Calculated properties

formula & space group & case & method & remark & result & experiment \\
\hline
ordered SnS1.5Te0.5 & P3m1, trigonal & - & DFT (PBEsol) & - & DOS within ~0.2 eV of E_F 0.397 states/eV per atom & - \\
TaTi3Si4 & Pmmm, orthorhombic & - & DFT (PBE) & - & DOS within ~0.2 eV of E_F 0.577 states/eV per atom & - \\
Ti4CN3 & C2/m & +2.4% biaxial strain in the (001) plane, other dimensions held & DFT (PBEsol) & - & DOS within ~0.2 eV of E_F 0.377 states/eV per atom; elastic strain energy 22.71 meV per atom; average in-plane stress (tensile positive) 15.33 GPa & - \\
TaAg & Cmmm, orthorhombic & - & DFT (PBEsol) & - & DOS within ~0.2 eV of E_F 0.667 states/eV per atom; average v_F 5.597 10⁵ m/s; arithmetic mean of the Voigt and Reuss shear moduli 40.98 GPa; aggregate Young's modulus Y (VRH) 113.7 GPa & - \\
HfTiN2 & P-6m2 & - & PW91 & - & DOS within ~0.2 eV of E_F 0.284 states/eV per atom & - \\
Pt2BeGe & Fm-3m, cubic & - & DFT (PBE) & - & DOS within ~0.2 eV of E_F 0.513 states/eV per atom; average v_F 6.211 10⁵ m/s & - \\
AuBiAsCl & R3m, rhombohedral & - & DFT (PBE) & - & DOS within ~0.2 eV of E_F 0.660 states/eV per atom; average v_F 4.588 10⁵ m/s & - \\
CoAgSi2 & Pmn21 & at 1.5 GPa & vdW-DF-C09 & - & DOS within ~0.2 eV of E_F 0.413 states/eV per atom & - \\
WReTe4 & P-6m2, hexagonal & under 0.5 GPa & optB86b-vdW & - & DOS within ~0.2 eV of E_F 0.551 states/eV per atom; degree of spin polarisation around E_F 20.94 %; largest on-site spin moment 0.464 μB & - \\
TiPb2S4Se2 & P-3m1, trigonal & - & r2SCAN+rVV10 & - & DOS within ~0.2 eV of E_F 0.414 states/eV per atom & - \\
NiSi (nickel monosilicide) & Pmmn, orthorhombic & ε_[010] = +2.4%, uniaxial & DFT (PBEsol) & - & DOS within ~0.2 eV of E_F 0.269 states/eV per atom; average v_F 5.704 10⁵ m/s; elastic strain energy 0.673 meV per atom; longitudinal stress in uniaxial tension (+) or compression (−) 1.032 GPa & - \\
Nb2CSi & R-3m, rhombohedral & under 5 GPa & optB86b-vdW & - & DOS within ~0.2 eV of E_F 0.671 states/eV per atom; average v_F 4.685 10⁵ m/s & - \\
MgZnCu & Imma, orthorhombic & +3.6% [100] uniaxial strain, lateral dimensions fixed & r2SCAN meta-GGA & - & DOS within ~0.2 eV of E_F 0.227 states/eV per atom & - \\
A15 V3Pd & Pm-3n & - & DFT (PBE) & - & DOS within ~0.2 eV of E_F 1.538 states/eV per atom & - \\
ordered Zr0.4Ti0.6N & I4/mmm, tetragonal & - & r2SCAN meta-GGA & - & DOS within ~0.2 eV of E_F 0.418 states/eV per atom & - \\
BaSrSbCl & P4/mmm, tetragonal & lattice fixed to that of BaSrAsCl & r2SCAN meta-GGA & - & DOS within ~0.2 eV of E_F 0.068 states/eV per atom; arithmetic mean of the Voigt and Reuss shear moduli 22.46 GPa; aggregate Young's modulus Y (VRH) 58.45 GPa; C11 76.73 GPa; C12 50.85 GPa; C13 10.51 GPa & - \\
CrWCN & R3m & - & AM05 & - & DOS within ~0.2 eV of E_F 0.275 states/eV per atom; average v_F 3.875 10⁵ m/s; degree of spin polarisation around E_F -65.21 %; largest on-site spin moment 1.181 μB & - \\
ZrTaC2 & R-3m, rhombohedral & - & r2SCAN meta-GGA & - & DOS within ~0.2 eV of E_F 0.267 states/eV per atom; average v_F 7.711 10⁵ m/s & - \\
Hg3Sb & Pmm2, orthorhombic & lattice fixed to that of Ag3Sb & DFT (PBEsol) & - & DOS within ~0.2 eV of E_F 0.401 states/eV per atom & - \\
TaVF & Cm, monoclinic & under biaxial strain of +1% in the (001) plane & RPBE & - & DOS within ~0.2 eV of E_F 0.557 states/eV per atom; average v_F 3.565 10⁵ m/s & - \\
Pt3Hg3Sn2 & Pm, monoclinic & - & DFT (PBEsol) & - & DOS within ~0.2 eV of E_F 0.339 states/eV per atom & - \\
Hf3Zr2C2N3 & R3m, rhombohedral & under biaxial strain of +0.8% in the (0001) plane & PW91 & - & DOS within ~0.2 eV of E_F 0.240 states/eV per atom; elastic strain energy 2.519 meV per atom; average in-plane stress (tensile positive) 4.009 GPa & - \\
L12 TiPt3 & Pm-3m & - & r2SCAN meta-GGA & doubtful & DOS within ~0.2 eV of E_F 0.385 states/eV per atom; average v_F 2.657 10⁵ m/s & - \\
ZrTaTi2Si4 & Pmm2, orthorhombic & under 6 GPa & DFT (PBE) & - & DOS within ~0.2 eV of E_F 0.519 states/eV per atom & - \\
RuNiGe4 & R-3m, rhombohedral & ε_[11-20] = +2%, uniaxial & r2SCAN meta-GGA & - & DOS within ~0.2 eV of E_F 0.435 states/eV per atom & - \\
ordered In0.5Ga0.5As0.5Sb0.5 & Pmm2, orthorhombic & under 2 GPa & DFT (PBEsol) & - & DOS within ~0.2 eV of E_F 0.376 states/eV per atom & - \\
tetragonal tungsten silicide & I4/mmm, tetragonal & ε_[100] = -1.5%, uniaxial & WC & - & DOS within ~0.2 eV of E_F 0.095 states/eV per atom; elastic strain energy 3.826 meV per atom; longitudinal stress in uniaxial tension (+) or compression (−) -5.979 GPa & - \\
rock salt zirconium(II) oxide & - & - & RPBE & - & DOS within ~0.2 eV of E_F 0.484 states/eV per atom & - \\
Ag (metallic silver) & - & - & DFT (PBEsol) & - & DOS within ~0.2 eV of E_F 0.263 states/eV per atom; average v_F 14.21 10⁵ m/s; arithmetic mean of the Voigt and Reuss shear moduli 35.14 GPa; aggregate Young's modulus Y (VRH) 95.93 GPa; C11 143.4 GPa; C12 106.1 GPa & shear modulus 30.3 GPa (293 K, isotropic aggregate), Young's modulus 83 GPa (fcc), C11 120 GPa (fcc, single crystal, 298 K), C12 93.7 GPa (single crystal, 298 K) \\
In3SbTe6 & R3m & - & r2SCAN+D4 & - & DOS within ~0.2 eV of E_F 0.233 states/eV per atom & - \\
TiTe2 (titanium(IV) telluride) & - & 2D sheet & DFT (PBE) & - & DOS within ~0.2 eV of E_F 0.480 states/eV per atom & - \\
LiAg & R-3m, rhombohedral & - & SCAN & - & DOS within ~0.2 eV of E_F 0.309 states/eV per atom; average v_F 10.89 10⁵ m/s & - \\